First-principles data

Calculations on triclinic C₁₈H₁₂ClN₅ in P1̄ with r²SCAN+rVV10 shifted to the HSE06 gap yield a refractive index at long wavelengths of 1.85, an electronic permittivity of 3.42, a refractive index at 589 nm of 1.92, a birefringence at long wavelengths of 0.269, a birefringence at 589 nm of 0.335 and a Abbe number of 16.
With r²SCAN+rVV10, we obtain for rhombohedral Y₂PbAt₂ in R3̄m a mean electron effective mass of 0.41 electron masses.
Calculations on hexagonal Sc₃Zr₃CuTe₂ (scandium zirconium copper telluride) in P6̄2m with r2SCAN meta-GGA yield a quadrupole coupling size (Zr) of 24.9 MHz, a highest NQR line (Zr) of 6.93 MHz, a field gradient Vzz (Cu) of 6.51 ×10²¹ V/m², a field gradient's asymmetry (Cu) of 0.00, a quadrupole coupling size (Cu) of 34.7 MHz and a highest NQR line (Cu) of 17.3 MHz.
With r²SCAN+rVV10, we obtain for monoclinic K₃LaEr₂Se₆ (potassium lanthanum erbium selenide) in C2/m a distance to the next valence band of 0.00 eV.
With r²SCAN+rVV10, we obtain for MgCdSe2 in P-4m2 an electrons per atom (filled shells, Cd 4d) of 10, a band centre from the valence band top (filled shells, Cd 4d) of -7.50 eV, an electrons per atom (filled shells, Se 4p) of 5.3 and a band centre from the valence band top (filled shells, Se 4p) of -1.69 eV.
With r²SCAN+U+rVV10, we obtain for triclinic InCrF₃ (indium chromium fluoride) in P1̄ a mean electron effective mass of 1.30 electron masses.
Calculations on monoclinic Zn₂Sn₃O₈ (zinc tin oxide) in C2/m with r2SCAN meta-GGA yield a nearest neighbours (Zn–O) of 1.96 Å and a nearest neighbours (Sn–O) of 2.03 Å.
Calculations on CoAuS2 in P2/c with r2SCAN meta-GGA yield a gap slope with pressure of -29.0 meV/GPa, a calculated gap slope with log volume of 3.27 eV, a calculated least direct gap slope with log volume of 3.37 eV and a hydrostatic bulk modulus of 113 GPa.
With r2SCAN meta-GGA, we obtain for monoclinic SrZr(AsO₄)₂ in C2/m a gap slope with pressure of 28.2 meV/GPa, a calculated gap slope with log volume of -1.30 eV, a calculated least direct gap slope with log volume of -1.30 eV and a hydrostatic bulk modulus of 46.2 GPa.
With r2SCAN meta-GGA, we obtain for rhombohedral CoNi intermetallic in R3̄m a quadrupole coupling size (Ni) of 2.62 MHz and a highest NQR line (Ni) of 1.31 MHz.
With r²SCAN+rVV10, we obtain for PrAsTe in Pnma a mean electron effective mass of 0.20 electron masses.
With r²SCAN+U, we obtain for rhombohedral Ba₄LaMn₃O₁₂ (barium lanthanum manganese oxide) in R3̄m a states at the Fermi level of 0.50 per eV per atom.
Calculations on orthorhombic Zr₂Mn₃ intermetallic in Fdd2 with r2SCAN meta-GGA yield a formation energy of -0.05 eV per atom.
With r2SCAN meta-GGA, we obtain for tetragonal Hf₂NbAu intermetallic in P4/mmm a mean Bader charge (Hf) of 1.04 e, a mean Bader charge (Nb) of -0.50 e and a mean Bader charge (Au) of -1.59 e.
Calculations on tetragonal Fe₄PdAl₅ intermetallic in P4/mmm with r²SCAN with spin–orbit coupling yield an orbital moments (spins along c, Pd) of 0.004 μB and an orbital moments (spins along a, Pd) of 0.009 μB.
With r²SCAN+rVV10, we obtain for monoclinic Na₂ZrSb₂Se₆ in C2/m an energy above hull of 10 meV/atom, a cohesive energy of 3.70 eV/atom, a density of 4.89 g/cm³ and a formation energy with spin-orbit coupling of -0.958 eV/atom.
With r²SCAN+rVV10, we obtain for C7H8BNO2 in P212121 a gap slope with pressure of -2.4 meV/GPa, a calculated gap slope with log volume of 0.04 eV, a calculated least direct gap slope with log volume of -0.12 eV and a hydrostatic bulk modulus of 17.3 GPa.
Calculations on tetragonal YFePd₆ intermetallic in P4/mmm with r2SCAN meta-GGA yield a mean Bader basin volume (Y) of 13.0 Å³, a mean Bader basin volume (Fe) of 11.0 Å³ and a mean Bader basin volume (Pd) of 17.1 Å³.
With r²SCAN+rVV10, we obtain for the 155Gd Mössbauer spectrum of orthorhombic Gd₃BiO₄I₄ in Amm2 a mean isomer shift against a source in SmPd3 of 0.53 mm/s.
Calculations on orthorhombic BaSnBi intermetallic in Immm with r²SCAN+rVV10 yield an absorption of a small sphere in water (400 to 700 nm) of 14 μm²/μm³ and an absorption of a small sphere in water (700 to 1350 nm) of 10 μm²/μm³.
With r2SCAN meta-GGA, we obtain for YRh2In in Fm-3m an electrons per atom (filled shells, Y 4d) of 2.1, a band centre from the Fermi level (filled shells, Y 4d) of -3.03 eV, an electrons per atom (filled shells, Rh 4d) of 8.4, a band centre from the Fermi level (filled shells, Rh 4d) of -2.58 eV, an electrons per atom (filled shells, In 5s) of 1.1 and a band centre from the Fermi level (filled shells, In 5s) of -6.51 eV.
With r2SCAN meta-GGA, we obtain for tetragonal Ti₂Ni₉Si (titanium nickel silicide) in P4/mmm a permittivity at 633 nm (ε1) of -6.4 and a permittivity at 633 nm (ε2) of 35.
With r²SCAN+U, we obtain for alpha-MnSO₄ a bulk modulus of 68 GPa.
With r2SCAN meta-GGA, we obtain for orthorhombic LaPtZn₂ intermetallic in Cmcm an elastic constant (C11) of 140 GPa, an elastic constant (C12) of 69.2 GPa, an elastic constant (C13) of 98.5 GPa, an elastic constant (C22) of 133 GPa, an elastic constant (C23) of 42.2 GPa and an elastic constant (C33) of 88.9 GPa.
Calculations on Al7BN8 in Cm with r2SCAN meta-GGA yield an elastic constant (C46) of 9.8 GPa.
With r2SCAN meta-GGA, we obtain for FeB-type HfSi in Pnma a mean Bader basin volume (Hf) of 14.5 Å³ and a mean Bader basin volume (Si) of 19.3 Å³.
Calculations on orthorhombic LaHfFe₁₀ intermetallic in Pmmm with r2SCAN meta-GGA yield a sizes of spin moments (with spin-orbit coupling, La) of 0.30 μB, a sizes of spin moments (with spin-orbit coupling, Hf) of 0.53 μB and a net spin moment (with spin-orbit coupling) of 23.76 μB per formula unit.
Calculations on KGdTa2O7 in P4/mmm with r2SCAN meta-GGA yield a mean Bader charge (K) of 0.90 e, a mean Bader charge (Gd) of 2.23 e, a mean Bader charge (Ta) of 2.99 e and a mean Bader charge (O) of -1.30 e.
Calculations on orthorhombic LaYGaSn intermetallic in Amm2 with r2SCAN meta-GGA yield an electrons per atom (filled shells, La 5d) of 2.2, a band centre from the Fermi level (filled shells, La 5d) of -1.63 eV, an electrons per atom (filled shells, La 4f) of 0.1, a band centre from the Fermi level (filled shells, La 4f) of -1.33 eV, an electrons per atom (filled shells, Y 4d) of 1.9 and a band centre from the Fermi level (filled shells, Y 4d) of -1.52 eV.
Calculations on SrCo4Ge6 in I-42m with r2SCAN meta-GGA (remark: metallic, and in good metals electrons carry most of the heat) yield a bulk over shear modulus of 2.01, a longitudinal sound speed of 5.37 km/s, a transverse sound speed of 2.94 km/s, a mean sound speed of 3.27 km/s, a Debye temperature of 391 K and a minimum lattice thermal conductivity of 1.0 W/(m K).
Calculations on triclinic LaVN₃ (lanthanum vanadium nitride) in P1 with r2SCAN meta-GGA yield an electron mass (at 12° from a) of 1.3 m_e, an electron mass (at 20° from the normal to the ab plane) of 1.6 m_e and an electron mass (at 19° from [1−11]) of 7.0 m_e.
Calculations on tetragonal Sc₂PdCu₂ intermetallic in I4/mmm with r2SCAN meta-GGA (remark: metallic, and in good metals electrons carry most of the heat) yield an electronic thermal conductivity by Wiedemann Franz at 300 K of 52 W/(m K), a bulk over shear modulus of 2.60, a longitudinal sound speed of 5.12 km/s, a transverse sound speed of 2.58 km/s, a mean sound speed of 2.90 km/s, a Debye temperature of 342 K and a minimum lattice thermal conductivity of 0.90 W/(m K).